DFT (LDA) gives VSe2 (vanadium selenide) in Pa-3 (remark: doubtful: it includes the strain energy of another functional's geometry) a formation energy from the elements of -0.44 eV atom⁻¹.

vdW-DF-cx predicts that SnMoSe3Te in P3m1 has a formation energy from the elements of -0.32 eV atom⁻¹.

DFT-r2SCAN gives In3GaP2As2 in Pmm2 a formation energy from the elements of -0.39 eV atom⁻¹.

DFT-r2SCAN predicts that Bi2S3 (bismuth sulfide) in R-3m has a formation energy from the elements of 0.30 eV atom⁻¹. In experiments on Bi2S3 (Pnma), the formation enthalpy is -34.2 kcal/mol, or -0.297 eV/atom (298 K).

DFT-PBEsol gives BaPbTi2O6 in Amm2 a formation energy from the elements of -2.82 eV atom⁻¹.

DFT (LDA) gives zinc-blende SnGe a formation energy from the elements of 0.03 eV atom⁻¹.

SevenNet-l3i5 (machine-learned potential) predicts that LaYAl2O6 (lanthanum yttrium aluminum oxide) in R32 has a formation energy from the elements of -3.29 eV atom⁻¹.

PW91 predicts that PbCdSTe in Pmmn (remark: doubtful: it includes the strain energy of another functional's geometry) has a formation energy from the elements of -0.41 eV atom⁻¹.